Formula & System & Theory & Remark & ⁶⁷Zn C_Q [MHz] \\
\hline
low-density a-InGaZnO$_4$ (ρ = 5.24 g/cm³) & Zn atom (bonded to 3 O at 1.83 to 1.93 Å), defect-free, melt-quenched sample 6 & r2SCAN with semicore states & such values missed their lab check; a learned potential made the glass & 55.5 \\